## Pb$_3$WS$_6$ (lead tungsten sulfide) [Fm$\bar{3}$m, cubic], on the lattice of Ba3WS6
r2SCAN meta-GGA results
mean distance to the nearest neighbour: 2.705 Å
mean distance from the Pb site to its first shell of neighbours: 3.553 Å

## LiIn [Pm-3m], on the lattice of RhIn
DFT (PBE) results
mean distance to the nearest neighbour: 2.805 Å
mean distance from the Li site to its 8 nearest neighbours: 2.805 Å

## Ti$_2$NbN$_3$ (titanium niobium nitride) [Immm, orthorhombic], -2% biaxial strain in the (100) plane
DFT (PBE) results
remark: doubtful: the cell may not be fully relaxed
mean distance to the nearest neighbour: 2.112 Å
shortest distance from N to its first shell of neighbours: 2.112 Å
longest distance from N to its first shell of neighbours: 2.194 Å

## ZrSnS2Se2, sheet, -1.2% biaxial strain in its plane
DFT (PBE) results
mean distance to the nearest neighbour: 2.628 Å
height between the outermost atoms: 3.334 Å
shortest distance from Zr to its first shell of neighbours: 2.595 Å
longest distance from Zr to its first shell of neighbours: 2.696 Å